Calculated properties

Calculations on trigonal NbSnS$_{2}$Se$_{2}$ (P$\bar{3}$m1) ((0001) in-plane biaxial strain of -0.5%) with r2SCAN+D3(BJ) yield an out-of-plane strain normal to (0001) of 0.351 %.

Calculations on rhombohedral In$_{2}$SbSe (R$\bar{3}$m) with r²SCAN yield an average DOS within approximately ±0.2 eV of the Fermi level of 0.321 states/eV per atom and an average Fermi velocity of 9.246 10⁵ m/s.

Calculations on monoclinic Mn$_{2}$FePtNi$_{8}$ (Cm) with r²SCAN yield a total magnetic moment per atom of 1.36 μ_B/atom.

With r²SCAN, we obtain for cubic PbSrBiSbO$_{6}$ (F$\bar{4}$3m) a harmonic average of the effective mass of holes over crystal directions of 0.631 mₑ.

With PBEsol, we obtain for monoclinic Ti$_{3}$NbMn$_{4}$ (C2/m) an average DOS within approximately ±0.4 eV of the Fermi level of 1.034 states/eV per atom and an energy per atom referenced to the Fmmm atomic arrangement of 1.507 meV atom⁻¹.

With PBEsol, we obtain for rhombohedral TiTa$_{5}$Ge$_{3}$ (R3) an average DOS within approximately ±0.2 eV of the Fermi level of 0.478 states/eV per atom.

Calculations on orthorhombic C$_{2}$N$_{2}$S$_{2}$Se (Pnma) (at 1.5 GPa) with r2SCAN+D4 yield a harmonic average of the effective mass of holes over crystal directions of 1.883 mₑ.

With HSE06, we obtain for trigonal In$_{4}$Al$_{2}$NAs$_{5}$ (P3m1) ((0001) in-plane biaxial strain of -1%) a calculated band gap of 0.00 eV.

With PBEsol, we obtain for murdochite-type Mg$_{6}$MnO$_{8}$ (remark: doubtful) an electron band mass of 2.98 mₑ.

Calculations on trigonal Cs$_{2}$LiVI$_{6}$ (P$\bar{3}$m1) (+2% uniaxial strain parallel to [0001]) with MS0 yield an average DOS within approximately ±0.2 eV of the Fermi level of 0.512 states/eV per atom, a spin polarisation of the electronic states near the Fermi level of 99.97 % and a largest atomic spin magnetic moment of 2.027 μB.

With r²SCAN, we obtain for rhombohedral Re$_{3}$HfS$_{4}$Te$_{4}$ (R3m) a calculated band gap of 0.00 eV.

Calculations on orthorhombic CaZn$_{2}$O$_{3}$ (Immm) with r²SCAN yield a formation enthalpy of -2.05 eV atom⁻¹.